1. gas-phase formation of Ta(NH2)3F2 and HF from Ta(NH2)2F3 and NH3 by protonolysis: ωB97X-D3(BJ) reaction entropy change ΔS at 298 K and a pressure of 1 bar -8.4 J/(mol K), zero-point energy correction to the reaction enthalpy -7.6 kJ mol⁻¹
2. gold (100) surface, bare before adsorption, with 8.9 × 10¹⁴ S atoms/cm² adsorbed, reaction S(g) → S(surface), 1.34 nm² surface cell: r2SCAN+rVV10 (remark: this method missed its lab check; a rebuilt layer, which a real surface needn't reach) mean ΔE_rxn from zero up to this coverage -3.48 eV
3. reaction [Pb(C6H4O2)(H2O)2] + C6H4O2²⁻ ⇌ [Pb(C6H4O2)2]²⁻ + 2 H2O in aqueous solution, ligand, in any protonation state: catecholate: r2SCAN-D4/SMD//B3LYP-D4 with 12 explicit outer waters (remark: the same calculation in ωB97M-V/SMD missed its lab check; the method's mean absolute error on like measurements is 2.9 log units) log10 K_assoc at T = 25 °C 6.1
4. AlIr (Pm-3m), helium at an interstitial site, He dissolved from He gas into its most stable position, adjacent to 1 Al: PBEsol on rescaled r2SCAN geometries (remark: not checked against measurements; the real crystal is probably full of vacancies, unlike this ideal one) solution energy without ZPE correction 5.67 eV, energy of dissolution (r2SCAN ZPVE included) 5.81 eV
5. clean W(110), adsorbed product of the step WF4* → WF3* + F* (earlier: WF6 dissociates at its bond to F, then the fragment gives F to the face), adsorbed at an areal density of 0.88/nm²: r2SCAN on r2SCAN+rVV10 geometries (remark: the product may have lower forms) work function after adsorption 5.68 eV
6. gas-phase protolytic ligand exchange between ReCl5 and (CH3)3CNH2 forming Re((CH3)3CNH)Cl4 and HCl: ωB97X-D3(BJ) reaction entropy change ΔS at 298 K and a pressure of 1 bar -26.6 J/(mol K), zero-point energy correction to the reaction enthalpy -10.6 kJ mol⁻¹
7. an extra Co atom in phosphosilicate glass with one P to eight Si, charge +3, mean over cells' lowest sites: r²SCAN (remark: this method missed its lab check; the glass is a bond-switching model; charge or spin leaves the guest in some cells; an electronic state is unsure) shortest interatomic distance from Co 1.78 angstrom
8. wurtzite GaN (P6_3mc), iridium substituting for gallium, charge +1, spin 1/2, about Cs symmetry, nucleus: Ir with 4 N at 1.97 to 2.00 Å, part of the defect and with the most spin: PBEsol on HSE06 geometries (remark: transition-metal guests' couplings missed their lab check; much of the isotropic part may be the PAW potential's error; the PAW potential made test molecules' isotropic parts too large; the orbital term is left out, and may be large; the isotropic part lacks core polarization) ¹⁹³Ir isotropic hyperfine coupling constant A_iso -34.7 MHz
9. gaseous YCl3(PMe3), name: trichloro(trimethylphosphine)yttrium: ωB97M-V//ωB97X-D3(BJ) cation relaxation energy (E_relaxed − E_neutral geometry) -1.44 eV
10. amorphous Ga-Zn oxide (Ga:Zn = 1:1), 36 Zn atoms, defect-free, quenched sample 3: r²SCAN (remark: not checked against measurements; a learned potential made the glass) atom-to-atom spread (1σ) of the initial-state Zn 1s shift 0.37 eV, most negative Zn 1s core-level binding-energy shift from the average (initial-state approximation) -0.81 eV, largest positive deviation of the initial-state Zn 1s core-electron binding energy (CEBE) from its mean over the atoms 0.62 eV
11. SiH3N(CH3)2(ads) → SiH2N(CH3)2(ads) + H(ads) on tetragonal MoSi2(112) (Si termination, Si precoverage 16.9 nm⁻²), surface cell area 1.24 nm²: harmonic transition-state theory on optB88-vdW//rev-vdW-DF2 (remark: the same calculation in rev-vdW-DF2 missed its lab check on clean surfaces' barriers; the surface itself rearranges; the layer has a lower arrangement that the search missed; the layer rearranges into a lower form than its reference; may be too fast, as any rise to the separated fragments isn't counted) lg(k_fwd/s⁻¹) at 200 °C 1.1, lg(k_fwd/s⁻¹) at 300 °C 2.9, lg(k_fwd/s⁻¹) at 400 °C 4.3
12. bare AlN(10-10), ordered monolayer of the alcohol C18H38O (R-OH → RO* + H*, R = octadecyl, H* on a surface anion), 2.59 molecules per nm², 2 per cell: optB88-vdW on rev-vdW-DF2 geometries (remark: this kind of calculation missed its lab check; such changes were mostly too negative) surface-dipole contribution to the work function change on coating (vacuum-level step, no band bending) -0.25 eV